Simulation summary

With harmonic transition-state theory on RPBE//rev-vdW-DF2, we obtain for the elementary step CH$_{3}$C(CH)CHC(CH$_{2}$)CH$_{3}$* + O* → CH$_{3}$C(CH)CHC(CH)CH$_{3}$* + OH* on Ru(10$\bar{1}$5) a log10 of the forward rate constant in s⁻¹ at 200 °C, per site at unit coverages of -2.2, a log10 of the forward rate constant in s⁻¹ at 300 °C, per site at unit coverages of 0.4, a log10 of the forward rate constant in s⁻¹ at 400 °C, per site at unit coverages of 2.3 and a log₁₀(k_−1/s⁻¹), reverse step, per site with θ = 1 for each reacting adsorbate, T = 300 °C of 0.2.